| Crystal | Space group | Case | Functional | Remark | Electron affinity χ [eV] |
|---|---|---|---|---|---|
| PbSn2Te3 | Immm | (010) surface, 9.5 Å film | PBEsol | - | 3.86 |
| cubic HgF$_2$(110) surface | Fm$\bar{3}$m | 9.8 Å thick film | r2SCAN+SOC | - | 6.02 |
| rhombohedral LaZnPS(11$\bar{2}$0) surface | R$\bar{3}$m | 10.8 Å thick film | HISS | - | 2.60 |
| orthorhombic CsRb$_4$I$_5$(100) surface | Immm | 7.8 Å thick film | r2SCAN | - | 1.39 |
| tetragonal CaBiO$_2$I(100) surface | I4mm | 9.9 Å thick film | optB86b-vdW | - | 3.74 |
| NaInSe2 | R-3m | (11-20) surface, 4.0 Å film | r2SCAN | - | 3.14 |
| KNbO3 | R-3 | (10-11) surface, 9.1 Å film | HSE06 | - | 1.41 |
| SrGe2As2 | - | neutral Sr vacancy in a sheet, 35-atom cell | HSE06 | - | 4.76 |
| rhombohedral MnPtF$_6$(10$\bar{1}$0) surface | R$\bar{3}$ | 6.0 Å thick film | HSE06 | not the ground state | 7.61 |
| orthorhombic Sr$_2$HfTe$_4$(010) surface | Pbam | 19.7 Å thick film | LDA | - | 3.84 |
| tetragonal MgZnTe$_2$(110) surface | I$\bar{4}$2d | 15.5 Å thick film | PBEsol+D3(BJ) | - | 3.59 |
| trigonal SrCoSeO$_6$(11$\bar{2}$0) surface | P312 | 9.7 Å thick film | r2SCAN+rVV10 | - | 6.19 |
| hexagonal CdO(0001) surface | P6$_3$/mmc | 11.8 Å thick film | r2SCAN+rVV10 | - | 4.84 |
| Fr5Br2I3 | C2/m | (110) surface, 10.1 Å film | PBEsol | - | 1.82 |
| orthorhombic HgZn$_2$Te$_3$(010) surface | Imm2 | 13.2 Å thick film | r2SCAN | - | 3.85 |
| cubic K$_2$NaIrH$_6$(110) surface | Fm$\bar{3}$m | 5.7 Å thick film | HSE06 | - | 1.54 |